Task: estimate the r²SCAN result for H_i point defect near the interface of a-La<sub>2</sub>O<sub>3</sub> on a-SiO<sub>2</sub> (4.0 Å into the amorphous La2O3 from interface 1, bonded to 1 O at charge +2, bonded to 2 La at charge -1, Fermi level at the VBM of amorphous La2O3, against H2 molecules) (remark: one site in one model; not converged with the cell's size; its depth differs with its charge; not checked against measurements).
Answer: formation energy (q = +2) -2.83 eV

Q: What does LC-ωPBE give for an As_2O≡Ga• centre near the interface of Al<sub>2</sub>O<sub>3</sub> on cation-terminated In<sub>0.5</sub>Ga<sub>0.5</sub>As(001) (0.5 Å into the In0.5Ga0.5As from interface 1, the upper cation-terminated (001) face of In0.5Ga0.5As against Al2O3, total charge 0, reaction: Ga• + HF → Ga-F + H) (remark: one path at one site in one model; an end point may not be fully relaxed; not checked against measurements)?
A: The reaction energy referenced to isolated reactants, with the products fully separated is 0.39 eV.

Q: What does PBEsol ΔSCF on r²SCAN+rVV10 geometries give for an F atom (bonded to C, and to Hf of the surface) of intact adsorbed hexafluoroacetylacetone (enol) on fluorinated monoclinic HfO2(001), with 7.6 bridging F per nm² (coverage 0.95 per nm²) (remark: its lab check passed, but had no case like this; one of several forms of this termination; the surface is metastable, as it has a lower form; at best metastable, as a reacted form is lower)?
A: The F 1s binding energy (referenced to the vacuum level of the adsorbate-free surface, calibrated to one measured line) is 693.96 eV.

Q: What does HSE06 on r²SCAN+rVV10 geometries give for layered hexagonal phase of GaN containing magnesium at 8.33% and tin at 8.33% of the cation sites, constrained to stay flat (stress-free, one quasi-random Ga40Mg4Sn4N48 cell) (remark: not checked against measurements)?
A: The total energy relative to the wurtzite structure is 404.5 meV per formula unit.

Task: estimate the r²SCAN-D4/SMD//B3LYP-D4 with no outer waters result for the aqueous conversion of [CoBr2(H2O)4] (octahedral, quartet) to [CoBr2(H2O)3] (trigonal bipyramidal, quartet) (balanced by liquid water) (remark: not checked against measurements).
Answer: standard Gibbs energy difference (products − reactants) at 25 °C -3.2 kJ/mol

Task: estimate the ωB97M-V/SMD//B3LYP-D4 with no outer waters result for [Hf(C<sub>6</sub>H<sub>5</sub>O<sub>3</sub>)(OH)<sub>5</sub>]2− in water (octahedral, singlet, ligand bound by 1 phenolic O; ligand, in any protonation state: maltolate).
Answer: Wiberg bond index between Hf and the ligand's phenolic O 0.48, smallest WBI between Hf and coordinated OH⁻ 0.62 and greatest Wiberg bond index from Hf to a hydroxido ligand 0.69

Q: What does HSE06 at r²SCAN's lattice give for Mo on In's site next to N on O's site in bixbyite In2O3 (Ia-3) (charge +1, C1 symmetry, local vibrational mode: the 2nd highest of 2, in a phonon gap) (remark: its lab check passed, but had no case like this; may lie within the host's longitudinal optical band)?
A: The harmonic vibrational wavenumber is 271 cm-1.

Task: estimate the r²SCAN ΔSCF result for an O atom (neighbours In at 2.22 Å (which has 5 O), In at 2.22 Å (5 O), In at 2.23 Å (5 O), In at 2.25 Å (6 O); 2.55 Å from the defect) at an O vacancy holding one H (charge +1; as H on metal; the missing O was bonded to 4 In; nearest metals In at 2.0 Å, In at 2.2 Å, In at 2.4 Å, In at 2.6 Å and In at 3.3 Å) in amorphous In-Ga-O with In:Ga = 3:1 (remark: not checked against measurements; a learned potential made the glass; without the cell's charged background, about 0.2 eV higher per unit of positive charge).
Answer: O 1s XPS binding energy shift vs. the mean over O atoms in the defect-free film 0.40 eV